Q: What does r²SCAN+rVV10 give for an O atom (in C6H20HfN3O3Sn; bonded to Hf and Sn; accepting an H bond from O) of the adsorbed product of the step Sn-O-H* + Hf(NMe2)4 → Sn-O-Hf(NMe2)3* + HNMe2 (earlier: SnCl4 binds at O-H and loses Cl as HCl, then H2O replaces the grafted group's Cl with OH, releasing HCl (three times)) on hydroxylated α-cristobalite SiO2(101) (single silanols, 4.9 OH/nm²) (surface coverage 0.61 nm⁻²) (remark: the product may have lower forms)?
A: The O–Hf bond length is 1.95 Å, the O–Sn bond length is 2.09 Å, the H···A distance as acceptor A in O–H···A is 1.53 Å and the z − z(top heavy atom of the adsorbate-free surface) is 1.0 Å.

Q: What does r²SCAN+rVV10 give for a surface O atom (bonded to Hf, and to Hf of the adsorbate; level with the adsorbate-free surface's top heavy atom) beside the adsorbed product of the step O-H* + (O)2Hf(C5H5)(NMe2)* → (O)3Hf(C5H5)* + HNMe2 (earlier: HfCp(NMe2)3 binds at O-H and loses NMe2 as HNMe2, then the grafted group loses NMe2 as HNMe2 to another O-H) on hydroxylated (-111) surface of monoclinic HfO2 with 2.3 terminal and 2.3 bridging OH groups per nm² (surface coverage 0.76 nm⁻²) (remark: the product may have lower forms)?
A: The O–Hf bond length is 2.04 Å and the surface–adsorbate O–Hf bond length is 1.89 Å.